Task: estimate the r2SCAN on r2SCAN+rVV10 geometries result for a surface N atom (bonded to H and Si, and to C of the adsorbate; 0.4 Å below the adsorbate-free surface's top heavy atom) beside reacted butanal (inserted into a surface Si-N bond) on amorphous Si3N4 with 4.3 NH2 and 4.3 NH per nm² (coverage 0.86 per nm²) (remark: one small patch, and a learned potential made the glass; the surface is metastable, as it has a lower form; other products may be lower).
Answer: Bader charge of N (ground state) -1.61 e and Bader charge of N (with the core hole, counting its charge) -1.40 e